We ran r²SCAN+rVV10 on rhombohedral CsYbS$_2$ (R-3m) and found that its rms displacement of Cs along c at 298 K is 0.113 angstrom, its √⟨u_⊥c²⟩ of Cs at 298 K is 0.131 angstrom, its rms displacement of Yb along c at 298 K is 0.092 angstrom, its √⟨u_⊥c²⟩ of Yb at 298 K is 0.082 angstrom, its rms displacement of S along c at 298 K is 0.095 angstrom and its √⟨u_⊥c²⟩ of S at 298 K is 0.092 angstrom.
We ran r²SCAN+rVV10 on Pt(NO3)2 (P21/c) and found that its O a-axis RMS displacement at 298 K is 0.127 angstrom, its square root of the b-axis mean-square displacement of O at 298 K is 0.128 angstrom and its rms displacement of O along c at 298 K is 0.111 angstrom.
When CoAl2Cr3S8 (R3m) is calculated with DFT (r2SCAN), the rms displacement of S along c at 298 K is 0.078 angstrom and the √⟨u_⊥c²⟩ of S at 298 K is 0.077 angstrom.
We ran DFT (r2SCAN) on tetragonal EuMnSbF (P4/nmm) and found that its rms displacement of Eu along c at 298 K is 0.117 angstrom, its √⟨u_⊥c²⟩ of Eu at 298 K is 0.095 angstrom, its rms displacement of Mn along c at 298 K is 0.109 angstrom, its √⟨u_⊥c²⟩ of Mn at 298 K is 0.099 angstrom, its rms displacement of Sb along c at 298 K is 0.097 angstrom and its √⟨u_⊥c²⟩ of Sb at 298 K is 0.095 angstrom.
We ran DFT (r2SCAN) on trigonal barium dodecahydro-closo-dodecaborate (BaB$_{12}$H$_{12}$) (P31c) and found that its rms displacement of Ba along c at 298 K is 0.122 angstrom, its √⟨u_⊥c²⟩ of Ba at 298 K is 0.128 angstrom, its rms displacement of B along c at 298 K is 0.130 angstrom, its √⟨u_⊥c²⟩ of B at 298 K is 0.134 angstrom, its rms displacement of H along c at 298 K is 0.184 angstrom and its √⟨u_⊥c²⟩ of H at 298 K is 0.191 angstrom.
We ran DFT (r2SCAN) on Ag2FeSnS4 (I-42m) and found that its rms displacement of Ag along c at 298 K is 0.147 angstrom, its √⟨u_⊥c²⟩ of Ag at 298 K is 0.191 angstrom, its rms displacement of Fe along c at 298 K is 0.131 angstrom, its √⟨u_⊥c²⟩ of Fe at 298 K is 0.113 angstrom, its rms displacement of Sn along c at 298 K is 0.114 angstrom and its √⟨u_⊥c²⟩ of Sn at 298 K is 0.109 angstrom.
We ran r²SCAN+rVV10 on rhombohedral Y$_3$In$_3$TiS$_8$ (R-3m) and found that its rms displacement of Y along c at 298 K is 0.120 angstrom, its √⟨u_⊥c²⟩ of Y at 298 K is 0.084 angstrom, its rms displacement of In along c at 298 K is 0.208 angstrom, its √⟨u_⊥c²⟩ of In at 298 K is 0.160 angstrom, its rms displacement of Ti along c at 298 K is 0.107 angstrom and its √⟨u_⊥c²⟩ of Ti at 298 K is 0.093 angstrom.
When orthorhombic AgRhSnS$_4$ (Imma) is calculated with DFT (r2SCAN), the Ag a-axis RMS displacement at 298 K is 0.121 angstrom, the square root of the b-axis mean-square displacement of Ag at 298 K is 0.114 angstrom, the rms displacement of Ag along c at 298 K is 0.118 angstrom, the Rh a-axis RMS displacement at 298 K is 0.067 angstrom, the square root of the b-axis mean-square displacement of Rh at 298 K is 0.071 angstrom and the rms displacement of Rh along c at 298 K is 0.068 angstrom.
We ran r²SCAN+U on orthorhombic magnesium chromite (MgCr$_2$O$_4$) (Cmcm) and found that its Mg a-axis RMS displacement at 298 K is 0.069 angstrom, its square root of the b-axis mean-square displacement of Mg at 298 K is 0.072 angstrom, its rms displacement of Mg along c at 298 K is 0.120 angstrom, its Cr a-axis RMS displacement at 298 K is 0.054 angstrom, its square root of the b-axis mean-square displacement of Cr at 298 K is 0.051 angstrom and its rms displacement of Cr along c at 298 K is 0.054 angstrom.
When orthorhombic Ca$_2$Pd$_2$Ag (Immm) is calculated with DFT (r2SCAN), the Ca a-axis RMS displacement at 298 K is 0.116 angstrom, the square root of the b-axis mean-square displacement of Ca at 298 K is 0.113 angstrom, the rms displacement of Ca along c at 298 K is 0.102 angstrom, the Pd a-axis RMS displacement at 298 K is 0.106 angstrom, the square root of the b-axis mean-square displacement of Pd at 298 K is 0.109 angstrom and the rms displacement of Pd along c at 298 K is 0.110 angstrom.
When monoclinic LiSrFeF$_6$ (P2$_1$/c) is calculated with r²SCAN+U, the Fe a-axis RMS displacement at 298 K is 0.083 angstrom, the square root of the b-axis mean-square displacement of Fe at 298 K is 0.089 angstrom, the rms displacement of Fe along c at 298 K is 0.094 angstrom, the F a-axis RMS displacement at 298 K is 0.118 angstrom, the square root of the b-axis mean-square displacement of F at 298 K is 0.118 angstrom and the rms displacement of F along c at 298 K is 0.130 angstrom.
When monoclinic CsMnGa$_2$(PO$_4$)$_3$·2H$_2$O (C2/c) is calculated with r²SCAN+U, the Ga a-axis RMS displacement at 298 K is 0.076 angstrom, the square root of the b-axis mean-square displacement of Ga at 298 K is 0.070 angstrom, the rms displacement of Ga along c at 298 K is 0.071 angstrom, the H a-axis RMS displacement at 298 K is 0.189 angstrom, the square root of the b-axis mean-square displacement of H at 298 K is 0.177 angstrom and the rms displacement of H along c at 298 K is 0.184 angstrom.
When tetragonal CdIn$_2$SnAs$_4$ (I-42m) is calculated with r²SCAN+rVV10, the rms displacement of As along c at 298 K is 0.106 angstrom and the √⟨u_⊥c²⟩ of As at 298 K is 0.105 angstrom.
When orthorhombic Y$_2$HfS$_5$ (Pnma) is calculated with DFT (r2SCAN), the Y a-axis RMS displacement at 298 K is 0.084 angstrom, the square root of the b-axis mean-square displacement of Y at 298 K is 0.077 angstrom, the rms displacement of Y along c at 298 K is 0.081 angstrom, the Hf a-axis RMS displacement at 298 K is 0.074 angstrom, the square root of the b-axis mean-square displacement of Hf at 298 K is 0.070 angstrom and the rms displacement of Hf along c at 298 K is 0.071 angstrom.
We ran r²SCAN+rVV10 on orthorhombic TlAgThSe$_3$ (Cmcm) and found that its Th a-axis RMS displacement at 298 K is 0.077 angstrom, its square root of the b-axis mean-square displacement of Th at 298 K is 0.120 angstrom, its rms displacement of Th along c at 298 K is 0.089 angstrom, its Se a-axis RMS displacement at 298 K is 0.105 angstrom, its square root of the b-axis mean-square displacement of Se at 298 K is 0.115 angstrom and its rms displacement of Se along c at 298 K is 0.114 angstrom.
We ran r²SCAN+U on Sc2VMoO6 (R3) and found that its rms displacement of O along c at 298 K is 0.076 angstrom and its √⟨u_⊥c²⟩ of O at 298 K is 0.071 angstrom.
When orthorhombic Er$_2$B$_2$O$_5$Cl$_2$ (Pbam) is calculated with DFT (r2SCAN), the O a-axis RMS displacement at 298 K is 0.077 angstrom, the square root of the b-axis mean-square displacement of O at 298 K is 0.076 angstrom, the rms displacement of O along c at 298 K is 0.157 angstrom, the Cl a-axis RMS displacement at 298 K is 0.243 angstrom, the square root of the b-axis mean-square displacement of Cl at 298 K is 0.202 angstrom and the rms displacement of Cl along c at 298 K is 0.106 angstrom.
We ran r²SCAN+U on rhombohedral Bi$_2$ZnFeO$_6$ (R3) and found that its rms displacement of Bi along c at 298 K is 0.082 angstrom, its √⟨u_⊥c²⟩ of Bi at 298 K is 0.079 angstrom, its rms displacement of Zn along c at 298 K is 0.095 angstrom, its √⟨u_⊥c²⟩ of Zn at 298 K is 0.085 angstrom, its rms displacement of Fe along c at 298 K is 0.084 angstrom and its √⟨u_⊥c²⟩ of Fe at 298 K is 0.073 angstrom.
We ran DFT (r2SCAN) on Li2BeSiO4 (Pc) and found that its Li a-axis RMS displacement at 298 K is 0.103 angstrom, its square root of the b-axis mean-square displacement of Li at 298 K is 0.097 angstrom, its rms displacement of Li along c at 298 K is 0.097 angstrom, its Be a-axis RMS displacement at 298 K is 0.072 angstrom, its square root of the b-axis mean-square displacement of Be at 298 K is 0.072 angstrom and its rms displacement of Be along c at 298 K is 0.073 angstrom.
We ran DFT (r2SCAN) on rhombohedral lanthanum lutetium oxide (LaLuO$_3$) (R-3) and found that its rms displacement of La along c at 298 K is 0.084 angstrom, its √⟨u_⊥c²⟩ of La at 298 K is 0.081 angstrom, its rms displacement of Lu along c at 298 K is 0.076 angstrom, its √⟨u_⊥c²⟩ of Lu at 298 K is 0.066 angstrom, its rms displacement of O along c at 298 K is 0.097 angstrom and its √⟨u_⊥c²⟩ of O at 298 K is 0.089 angstrom.
We ran r²SCAN+rVV10 on monoclinic SrSnS$_2$ (P2$_1$/c) and found that its S a-axis RMS displacement at 298 K is 0.111 angstrom, its square root of the b-axis mean-square displacement of S at 298 K is 0.111 angstrom and its rms displacement of S along c at 298 K is 0.108 angstrom.
We ran DFT (r2SCAN) on tetragonal CaScS$_2$F (P4/nmm) and found that its rms displacement of Ca along c at 298 K is 0.100 angstrom, its √⟨u_⊥c²⟩ of Ca at 298 K is 0.085 angstrom, its rms displacement of Sc along c at 298 K is 0.091 angstrom, its √⟨u_⊥c²⟩ of Sc at 298 K is 0.093 angstrom, its rms displacement of S along c at 298 K is 0.094 angstrom and its √⟨u_⊥c²⟩ of S at 298 K is 0.091 angstrom.
When trigonal SrCu$_2$GeS$_4$ (P3$_2$21) is calculated with DFT (r2SCAN), the rms displacement of Sr along c at 298 K is 0.104 angstrom, the √⟨u_⊥c²⟩ of Sr at 298 K is 0.111 angstrom, the rms displacement of Cu along c at 298 K is 0.125 angstrom, the √⟨u_⊥c²⟩ of Cu at 298 K is 0.118 angstrom, the rms displacement of Ge along c at 298 K is 0.084 angstrom and the √⟨u_⊥c²⟩ of Ge at 298 K is 0.085 angstrom.
When orthorhombic Sr$_3$In$_2$P$_4$ (Pnnm) is calculated with r²SCAN+rVV10, the P a-axis RMS displacement at 298 K is 0.106 angstrom, the square root of the b-axis mean-square displacement of P at 298 K is 0.088 angstrom and the rms displacement of P along c at 298 K is 0.086 angstrom.
When Sr3Lu4O9 (R3) is calculated with DFT (r2SCAN), the rms displacement of Sr along c at 298 K is 0.098 angstrom, the √⟨u_⊥c²⟩ of Sr at 298 K is 0.085 angstrom, the rms displacement of Lu along c at 298 K is 0.064 angstrom, the √⟨u_⊥c²⟩ of Lu at 298 K is 0.066 angstrom, the rms displacement of O along c at 298 K is 0.090 angstrom and the √⟨u_⊥c²⟩ of O at 298 K is 0.091 angstrom.
When hexagonal LaPdTl (P-62m) is calculated with DFT (r2SCAN), the rms displacement of La along c at 298 K is 0.094 angstrom, the √⟨u_⊥c²⟩ of La at 298 K is 0.103 angstrom, the rms displacement of Pd along c at 298 K is 0.111 angstrom, the √⟨u_⊥c²⟩ of Pd at 298 K is 0.113 angstrom, the rms displacement of Tl along c at 298 K is 0.112 angstrom and the √⟨u_⊥c²⟩ of Tl at 298 K is 0.100 angstrom.
When Ti2Ga3 (P4/m) is calculated with DFT (r2SCAN), the rms displacement of Ti along c at 298 K is 0.068 angstrom, the √⟨u_⊥c²⟩ of Ti at 298 K is 0.068 angstrom, the rms displacement of Ga along c at 298 K is 0.076 angstrom and the √⟨u_⊥c²⟩ of Ga at 298 K is 0.077 angstrom.
When NiGa2CrO6 (C2/c) is calculated with r²SCAN+U, the Ni a-axis RMS displacement at 298 K is 0.071 angstrom, the square root of the b-axis mean-square displacement of Ni at 298 K is 0.062 angstrom, the rms displacement of Ni along c at 298 K is 0.061 angstrom, the Ga a-axis RMS displacement at 298 K is 0.065 angstrom, the square root of the b-axis mean-square displacement of Ga at 298 K is 0.067 angstrom and the rms displacement of Ga along c at 298 K is 0.063 angstrom.
When monoclinic Ba$_3$Zn$_2$P$_4$ (C2/m) is calculated with r²SCAN+rVV10, the P a-axis RMS displacement at 298 K is 0.089 angstrom, the square root of the b-axis mean-square displacement of P at 298 K is 0.109 angstrom and the rms displacement of P along c at 298 K is 0.094 angstrom.
We ran DFT (r2SCAN) on Ti2GeC MAX phase (P63/mmc) and found that its rms displacement of Ti along c at 298 K is 0.056 angstrom, its √⟨u_⊥c²⟩ of Ti at 298 K is 0.057 angstrom, its rms displacement of Ge along c at 298 K is 0.056 angstrom, its √⟨u_⊥c²⟩ of Ge at 298 K is 0.099 angstrom, its rms displacement of C along c at 298 K is 0.066 angstrom and its √⟨u_⊥c²⟩ of C at 298 K is 0.060 angstrom.
When orthorhombic LiSi$_2$N$_3$ (Cmc2$_1$) is calculated with DFT (r2SCAN), the N a-axis RMS displacement at 298 K is 0.062 angstrom, the square root of the b-axis mean-square displacement of N at 298 K is 0.061 angstrom and the rms displacement of N along c at 298 K is 0.062 angstrom.
When orthorhombic La$_2$WN$_4$ (Fddd) is calculated with DFT (r2SCAN), the La a-axis RMS displacement at 298 K is 0.083 angstrom, the square root of the b-axis mean-square displacement of La at 298 K is 0.085 angstrom, the rms displacement of La along c at 298 K is 0.078 angstrom, the W a-axis RMS displacement at 298 K is 0.067 angstrom, the square root of the b-axis mean-square displacement of W at 298 K is 0.075 angstrom and the rms displacement of W along c at 298 K is 0.068 angstrom.